Simulation summary

A surface Zn atom (bonded to 3 O, and to O of the adsorbate; 1.0 Å below the adsorbate-free surface's top heavy atom) beside the adsorbed product of the step O-Mg(C5H5)* + H2O → O-Mg(OH)* + CpH (earlier: MgCp2 binds at O-H and loses Cp as CpH) on a-InGaZnO4 (6.9 OH/nm²) (adsorbed at a surface density of 0.86 × 10¹⁴ per cm²) was studied in HSE06 ΔSCF on r2SCAN+rVV10 geometries (remark: its lab check passed, but had no case like this; one small patch, and a learned potential made the glass; the surface is metastable, as it has a lower form; its calibration, in a metal, may not carry over; the product may have lower forms), where its Zn 2p3/2 binding energy (referenced to the vacuum level of the adsorbate-free surface, calibrated to one measured line) equals 1025.88 eV.

Within HSE06 ΔSCF on r2SCAN+rVV10 geometries, a surface Zn atom (bonded to 3 O, and to S of the adsorbate; 1.1 Å below the adsorbate-free surface's top heavy atom) beside reacted H2S (split into SH (on Zn) and H (on O)) on hydroxylated (0001) surface of wurtzite ZnO with 5.6 bridging OH groups per nm² (adsorbed at a surface density of 0.92 × 10¹⁴ per cm²) (remark: its lab check passed, but had no case like this; the slab has an unscreened polarization field; the slab's own field lowers the top's lines by roughly 0.2 eV against the substrate's; its calibration, in a metal, may not carry over; other products may be lower) is found to have a Zn 2p3/2 binding energy (referenced to the vacuum level of the adsorbate-free surface, calibrated to one measured line) of 1024.51 eV.